Calculated properties

## CaV2O6 [C2/m], (010) surface, 3.7 Å film
GGA-PBE results
surface formation energy: 0.34 J m⁻²

## VO2(R), (001) slab, 7.1 Å thick
MACE-MPA-0 (machine-learned potential) results
surface formation energy: 1.36 J m⁻²

## Mo3Ag2 [C2/m], (100) surface, 20.4 Å film
r2SCAN+SOC results
remark: doubtful: it includes the strain energy of another functional's geometry
surface formation energy: 2.65 J m⁻²

## Al5GaSb6 (010) surface [Cm], 6.6 Å thick
vdW-DF2 results
remark: doubtful: it includes the strain energy of another functional's geometry
surface formation energy: 0.58 J m⁻²

## CoNiAl2 [P21], (001) surface, 4.6 Å film
vdW-DF2 results
remark: doubtful: it includes the strain energy of another functional's geometry
surface formation energy: 1.49 J m⁻²

## LiMg2 (0001) surface [P63/mmc], 7.6 Å thick
r2SCAN+D3(BJ) results
remark: doubtful: it includes the strain energy of another functional's geometry
surface formation energy: 0.85 J m⁻²

## Sc2O3 (11-20) surface [R3m], 5.1 Å thick
GGA-PBEsol results
surface formation energy: 1.12 J m⁻²

## wurtzite GaN (10-10) surface, 11.0 Å thick
WC results
surface formation energy: 1.82 J m⁻²

## ZnIn2 (101) surface [I4/mcm], 10.5 Å thick
GGA-PBE results
remark: doubtful: it includes the strain energy of another functional's geometry
surface formation energy: 0.43 J m⁻²

## VWC (100) surface [Pmn21], 5.9 Å thick
PET-OMat-S (machine-learned potential) results
surface formation energy: 3.32 J m⁻²

## WMo6 (11-20) surface [R-3], 17.6 Å thick
SevenNet-0 (machine-learned potential) results
surface formation energy: 2.67 J m⁻²

## Ru2Sb2TeS [P21], (001) surface, 12.0 Å film
PET-OMat-S (machine-learned potential) results
surface formation energy: 1.37 J m⁻²